crystal, space group, case, theory, remark, principal ¹⁷⁷Hf hyperfine value (smallest in size) [MHz], principal ¹⁷⁷Hf hyperfine value (middle in size) [MHz], principal ¹⁷⁷Hf hyperfine value (largest in size) [MHz]
ferroelectric orthorhombic hafnium dioxide, -, "C_O-N_O pair, charge 0, spin 1/2, on the O site with 4 Hf at a mean 2.18 Å and the O site with 4 Hf at a mean 2.18 Å, about C1 symmetry, nucleus: Hf with 6 O at 2.03 to 2.38 Å and 1 C at 2.57 Å, 2.57 Å from the atom with the most spin", DFT-HSE06, the electron may be partly the host's own; the isotropic part lacks core polarization, 28.9, 30.2, 49.1
HfZrO₄ (HZO), "Pc, No. 7", "W_Hf-v_O pair, polar orthorhombic phase, Hf and Zr in alternate (001) planes, charge 0, spin 1, on the O site with 2 Hf and 2 Zr at a mean 2.19 Å, about C1 symmetry, nucleus: Hf with 6 O at 2.01 to 2.22 Å, 3.52 Å from the atom with the most spin", DFT-HSE06, hardly checked against measurements for such a metal; the isotropic part lacks core polarization, -7.54, -7.90, -9.63